{"formula": "Si2CGe", "sg": "Pmn21", "case": "(100) surface, 10.2 Å film", "xc": "PW91", "ionization potential (IP) [eV]": 4.90}
{"formula": "AlInN₄Sc₂ (010)", "sg": "Cm", "case": "film thickness 6.3 Å", "xc": "r2SCAN+D3(BJ)-ATM", "ionization potential (IP) [eV]": 4.26}